Simulation summary

## HfZr2Rh2NiAl3 (Amm2), (010)-oriented surface, 6.1 Å thick layer
r2SCAN+rVV10 results
electron work function: 3.73 eV

## La2HfZrPt2 (Ibam), (001)-oriented surface, 9.3 Å thick layer
HISS results
electron work function: 3.00 eV

## PuAl4 (Imma), (100)-oriented surface, 6.6 Å thick layer
DFT (PBEsol) results
remark: not the ground state
electron work function: 3.66 eV

## MgTiAuAg (F-43m), (110)-oriented surface, 11.4 Å thick layer
GAM results
electron work function: 3.90 eV

## FeCoPt4Ni2 (I4/mmm), (100)-oriented surface, 7.6 Å thick layer
HSE12s results
remark: doubtful
electron work function: 4.68 eV

## BaMg2Ge2 (I4/mmm), (100)-oriented surface, 4.6 Å thick layer
r2SCAN meta-GGA results
electron work function: 2.63 eV

## Ti2Al3, thin (100)-oriented layer, film thickness ~8 Å, {110}-oriented with respect to the parent cubic axes, Ge in place of the outermost Al
HSE06 hybrid DFT results
electron work function: 3.89 eV

## Zr2PbC (P63/mmc), (11-20)-oriented surface, 8.4 Å thick layer
HSEsol results
electron work function: 3.53 eV

## FeB2, (10-10) film, about 10 Å thick, with Co for the outermost Fe
DFT-LDA results
electron work function: 5.05 eV

## TiCo2P2 (P-3m1), (11-20) surface, 5.4 Å film
BEEF-vdW results
electron work function: 4.74 eV

## cubic YSn3, (111)-oriented surface, 8.0 Å thick layer
DFT-LDA results
electron work function: 4.26 eV

## CrIr5 (Amm2), (110)-oriented surface, 5.7 Å thick layer
r2SCAN meta-GGA results
remark: doubtful
electron work function: 4.94 eV